We ran PBEsol ΔSCF on r2SCAN+rVV10 geometries on an F atom (bonded to B; accepting 2 H bonds from O) of intact adsorbed BF3 on amorphous SiO2 with 4.1 OH per nm² (coverage 0.69 per nm²) (remark: its lab check passed, but had no case like this; one small patch, and a learned potential made the glass; the surface is metastable, as it has a lower form; at best metastable, as a reacted form is lower) and found that its BE(F 1s) relative to E_vac of the surface prior to adsorption (single-line experimental calibration) is 692.36 eV. When polar orthorhombic (Pca21) ZrO2 with In on 12.5% of the cation sites and Ta on 12.5% of the cation sites (stress-free, one quasi-random Zr24In4Ta4O64 cell, uniform polarization reversal through the tetragonal structure) is calculated with HSE06 on r2SCAN+rVV10 geometries, the computed electronic band gap (at the transition state) is 5.28 eV. When the reaction CH3CH* → CH3* + CH* on Si-terminated Mo3Si(110) is calculated with RPBE//rev-vdW-DF2, the Ea from the adsorbed reactant is 1.44 eV. We ran r2SCAN + a Boltzmann size-effect model on epsilon1-Cu3Ge ((101) top surface, current in that plane and perpendicular to [010], single crystal with fully diffuse surfaces, with the a axis shorter than b) (remark: not checked against measurements; its bulk resistivity comes from a calculation that missed its lab check) and found that its ρ(295 K) of a square wire, w = h = 5 nm is 29.5 μΩ-cm, its ρ(295 K) of a square wire, w = h = 10 nm is 18.4 μΩ-cm and its ρ(295 K) of a square wire, w = h = 20 nm is 12.9 μΩ-cm. When an O atom (bonded to 2 Al at 1.72 to 1.81 Å with an angle of 137°; 2.7 Å into the amorphous Al2O3 from the interface) in a stack of Al2O3 film on the In-terminated InP(001) substrate is calculated with PBEsol ΔSCF on HSE06 geometries (remark: atoms' shifts narrowly missed their lab check; one small model of the interface), the core-level shift (CLS) of O 1s from its mean binding energy at interior sites of the amorphous Al2O3 is -1.39 eV, the initial-state ΔBE(O 1s) vs. mean line in the a-Al2O3 interior is -0.98 eV and the final-state contribution to the O 1s core-level shift relative to the mean line inside the amorphous Al2O3 is -0.41 eV. When wurtzite AlN with La on 16.7% of the cation sites ((0001) film at +2% biaxial strain, one quasi-random Al40La8N48 cell) is calculated with r²SCAN (remark: the same calculation in r2SCAN+rVV10 missed its lab check), the kt2 (electromechanical coupling) is 5.9 %. We ran r2SCAN + SOC on CaInPt (space group #62) (r2SCAN structure, axes b < a < c) and found that its ρλ along the a axis at constant λ is 22.1 ×10⁻¹⁶ Ω m², its resistivity–mean free path product for transport along b, constant-λ approximation is 12.0 ×10⁻¹⁶ Ω m², its resistivity–mean free path product for transport along c, constant-λ approximation is 29.9 ×10⁻¹⁶ Ω m² and its constant-mean-free-path ρλ (harmonic mean over the three principal axes) is 18.5 ×10⁻¹⁶ Ω m². We ran r2SCAN+rVV10 on the reaction GaCl3 → GaCl2* + Cl* on bare TiN(100) (1.16 nm² cell) (remark: not checked against measurements; other bonds change too) and found that its ΔE, separated reactants → adsorbed products is -3.52 eV. When a shorted thin-film capacitor of wurtzite-structured Al0.75Sc0.25N(0001) with Ta-terminated TaC(111) as top and bottom electrodes (8 cation planes thick, ordered alloy with zigzag chains of the rarer cation, rock-salt TaC strained to fit the film, abrupt single-domain model) is calculated with r2SCAN+rVV10 (remark: not checked against measurements), the mid-film out-of-plane polarization as a fraction of the bulk value is 96 %. When the As_Si–C_Si center in diamond cubic Si (space group #227) (charge -1) is calculated with r²SCAN (remark: such values missed their lab check; one k-point can split like atoms by about 0.3 eV; the frozen core may make Si's shifts 10 to 20% too large), the initial-state Si 2p core-level binding-energy shift relative to the perfect crystal, averaged over 3 atoms 2.5 Å from the defect center is -0.06 eV, the initial-state Si 2p core-level binding-energy shift relative to the perfect crystal, averaged over 3 atoms 3.3 Å from the defect center is -0.02 eV, the initial-state Si 2p core-level binding-energy shift relative to the perfect crystal, averaged over 5 atoms 3.8 Å from the defect center is -0.21 eV, the initial-state Si 2p core-level binding-energy shift relative to the perfect crystal, averaged over 3 atoms 4.5 Å from the defect center is -0.46 eV, the initial-state Si 2p core-level binding-energy shift relative to the perfect crystal, averaged over 2 atoms 4.7 Å from the defect center is -0.30 eV and the initial-state Si 2p core-level binding-energy shift relative to the perfect crystal, averaged over 3 atoms 5.2 Å from the defect center is -0.33 eV. When the reaction MoF(NH2)(g) → MoF(g) + NH2(g) is calculated with CCSD(T)//ωB97X-D3(BJ) (remark: not checked against measurements), the energy required to break the bond at T = 0 K is 3.56 eV. When a Ga atom (bonded to 4 O; 3.53 Å from the defect) at interstitial H (charge -1; as a hydroxyl; nearest metals Zn at 2.6 Å, Zn at 2.6 Å, Ga at 2.6 Å, Ga at 2.6 Å and In at 2.9 Å) in non-crystalline In–Ga–Zn oxide with [In]:[Ga]:[Zn] = 1:1:2 is calculated with r²SCAN (remark: such values missed their lab check; a learned potential made the glass; metals trap two of the electrons, and in HSE06 such forms are almost never as stable as charge +1; includes a lasting rearrangement of the glass), the C_Q(⁷¹Ga) is -7.0 MHz and the asymmetry parameter of the nuclear quadrupole interaction is 0.83. We ran rev-vdW-DF2 on the dissociation of adsorbed CH2NH into adsorbed CHNH and H on W(110) (remark: this method missed its lab check) and found that its Ea from the adsorbed reactant is 0.30 eV and its TS energy vs. gas-phase reactant is -2.52 eV. We ran DD-RSH-CAM on the As_N defect in Al7InN8 (space group #8) (an ordered alloy, on the 2a site with 4 Al neighbours at a mean 1.94 Å) (remark: a further charge may be stable) and found that its most positive stable charge state is 6 e and its lower end of the stable charge-state range is 0.00 e. When the aqueous cleavage of the Si-N bond of SiF2-NH in the ring SiF2NH(SiH2NH)2 (a cluster model of silicon nitride) by HF with H3O⁺ (3 further explicit waters, etchant at 1 mol/L, its parts already together, associative path) is calculated with ωB97M-V/SMD//B3LYP-D4 (remark: this method missed its lab check), the electronic energy of the product complex relative to the isolated reactants is -174.4 kJ mol⁻¹. When SiH3F* dissociation to SiH3* + F* over the hexagonal MoSi2(10-11) surface with Si termination is calculated with harmonic transition-state theory on optB88-vdW//rev-vdW-DF2 (remark: the same calculation in rev-vdW-DF2 missed its lab check on barriers), the base-10 logarithm of the forward reaction rate constant in s⁻¹ at 200 °C is 2.7, the base-10 logarithm of the forward reaction rate constant in s⁻¹ at 300 °C is 4.2, the base-10 logarithm of the forward reaction rate constant in s⁻¹ at 400 °C is 5.3, the log₁₀(k_−1/s⁻¹), reverse step, per site with θ = 1 for each reacting adsorbate, T = 300 °C is 0.6 and the base-10 logarithm of the reactive sticking coefficient at 300 °C is -8.1. When a Zn atom (neighbours O at 1.99, 2.03, 2.08 and 2.09 Å; H at 1.83 Å; nearest metal Zn at 2.93 Å; 1.83 Å from the defect) at interstitial H (charge -1; as H on metal; nearest metals Zn at 1.8 Å, In at 1.9 Å, Zn at 2.7 Å, Ga at 2.7 Å and In at 2.8 Å) in InGaZnO4 in a low-density amorphous state at 5.24 g/cm³ is calculated with r²SCAN (remark: such values missed their lab check; a learned potential made the glass; usually not the lowest form at this charge; includes a lasting rearrangement of the glass), the ⁶⁷Zn quadrupolar coupling constant C_Q is 14.2 MHz and the asymmetry parameter of the nuclear quadrupole interaction is 0.52. When gaseous Te(NMe2)(OH)⁺ (doublet, cation of: (dimethylamido)(hydroxo)tellurium) is calculated with ωB97X-D3(BJ), the Te–N distance is 1.950 angstrom, the Te–O distance is 1.901 angstrom and the N–Te–O valence angle is 97 °. When Cl interstitial in 4:1:1 (In:Ga:Zn) amorphous In-Ga-Zn oxide (mean over sites, Fermi level at the conduction band minimum, against ½Cl2) is calculated with HSE (remark: a learned potential made the glass; not checked against measurements), the energy of formation for charge state -1 is -0.39 eV. We ran GGA-PBEsol on zinc blende GaN with Mg on 25% of the cation sites and Ta on 12.5% of the cation sites (stress-free, one quasi-random Ga30Mg12Ta6N48 cell) (remark: not checked against measurements) and found that its lattice constant a is 4.594 angstrom. When the Al_Ga defect in monoclinic Ga2O3 (tetrahedral Ga site, neutral, averaged over directions) is calculated with PBEsol (partly with r2SCAN force constants) + T-matrix and Boltzmann transport (remark: the same calculation in r2SCAN missed its lab check), the 300 K lattice thermal conductivity at a defect density of 1E17 cm-3 is 17.0 W m-1 K-1, the lattice thermal conductivity at 300 K for a defect concentration of 1 × 10¹⁸ cm⁻³ is 17.0 W m-1 K-1, the κ_lat(300 K) at a defect concentration of 1×10¹⁹ cm⁻³ is 16.9 W m-1 K-1, the lattice thermal conductivity at 300 K for a defect concentration of 1 × 10²⁰ cm⁻³ is 16.3 W m-1 K-1 and the κ_lat(300 K) at a defect concentration of 1×10²¹ cm⁻³ is 13.1 W m-1 K-1. We ran ωB97M-V//ωB97X-D3(BJ) on the gas-phase dissociation HNsBu2 → CH3CH2CH(CH3)NHC(CH3)CH2CH3 + H (parent molecule: di-sec-butylamine) (remark: not checked against measurements) and found that its energy required to break the bond at T = 0 K is 3.80 eV. We ran ωB97M-V/SMD//B3LYP-D4 on the second intermediate in the aqueous cleavage of the B-O bond of B(OH)2-OSi(OH)3 (a cluster model of borosilicate glass) by H3PO4 with H3O⁺ (3 further explicit waters, etchant at 1 mol/L, its parts already together, associative path; at this point: adduct) and found that its Wiberg bond index (WBI) for the B-O bond to the departing group is 0.52, its intrinsic atomic orbital (IAO) charge on the B center is 0.90 e and its leaving O atom charge (IAO) is -0.76 e. We ran r²SCAN on the neutral Va_Al defect in AlRu (space group #221) (rich limits set by the pure elements or spontaneous vacancies, ignoring other compounds) (remark: not checked against measurements; the vacancy wasn't relaxed in its final electronic state; the vacancy reconstructs) and found that its formation energy under Ru-rich conditions is 2.35 eV and its formation energy under Al-rich conditions is 3.77 eV. We ran transition-state theory on r2SCAN+rVV10 on 1-hexyne adsorbed on amorphous Al2O3 surface with an OH density of 7.2 nm⁻² (1.11 nm² cell, gas at 10 Pa) (remark: not checked against measurements; includes a surface proton's move; one patch of a glass that a learned potential made; the slab has a lower form) and found that its lg θeq for molecular adsorption at 250 °C, with no reactions considered is -5.5. We ran transition-state theory on r2SCAN+rVV10 on Ru/Au(100) (single adatom) (remark: this method missed its lab check on barriers; the adatom is metastable, as it's lower once it enters or rearranges the surface; the prefactor is assumed, and may be tenfold off) and found that its exchange frequency per pathway with a surface atom at 25 °C is 1.3e+08 s⁻¹, its exchange frequency per pathway with a surface atom at 100 °C is 1e+09 s⁻¹, its exchange frequency per pathway with a surface atom at 250 °C is 1.2e+10 s⁻¹ and its exchange frequency per pathway with a surface atom at 400 °C is 4.4e+10 s⁻¹. We ran ωB97M-V//r2SCAN+rVV10 on the reaction O-[C5H13O2Si]* + Hf(NEtMe)4 → O-Hf(NEtMe)3* + [C5H13O2Si]NEtMe* (Hf(NEtMe)4 = tetrakis(ethylmethylamido)hafnium) at a full inhibitor layer of trimethoxy(propyl)silane (bound by Si(nPr)(OMe)3 + H* → SiC5H13O2* + CH4O; 2.5 per nm²), less one molecule per cell, on amorphous HfO2 surface with an OH density of 6.7 nm⁻² (1.19 nm² cell) (remark: not checked against measurements; one patch of a glass that a learned potential made; other bonds change too) and found that its ΔE, separated reactants → adsorbed products is -0.41 eV. When the gas-phase reaction Al(N(CH3)2)2I → Al(N(CH3)2)2 + I is calculated with a collision-limit estimate on ωB97M(2)//PBE0-D3(BJ) with Lindemann falloff (remark: not checked against measurements), the common logarithm of an upper bound to k in s⁻¹ at 300 °C, N2 bath gas at 100 Pa is -16.2. When the N_O defect in rutile GeO2 (charge 0, spin 1/2, about C2v symmetry) is calculated with HSE, the total net spin on germanium atoms is -0.02 electrons, the total net spin on nitrogen atoms is 0.90 electrons and the total net spin on oxygen atoms is 0.12 electrons. We ran PBE0-D3(BJ) on the gas-phase reaction Al(N(CH3)2)2(CH3) → AlH(N(CH3)2)(CH3) + CH3NCH2 (remark: the same calculation in ωB97M-V missed its lab check on main-group barriers; the saddle lies below the separated products) and found that its activation enthalpy of an individual reaction step at 298 K is 169.1 kJ mol⁻¹ and its one-step entropy of activation (298 K, 1 bar) is -2 J/(mol K). We ran ωB97M-V//ωB97X-D3(BJ) on the electron-induced heterolytic cleavage WOI → WO⁺ + I⁻ in the gas phase (remark: not checked against measurements) and found that its Eth (thermochemical, 0 K) is 8.08 eV. When wurtzite AlN alloyed with B and Gd at 16.7% and 16.7% of the cation sites, respectively (stress-free, one quasi-random Al32B8Gd8N48 cell, single domain) is calculated with r²SCAN (remark: not checked against measurements), the elastic constant C11 is 247 GPa, the elastic constant C12 is 105 GPa, the elastic constant C13 is 111 GPa, the elastic constant C33 is 275 GPa and the elastic constant C44 is 93 GPa.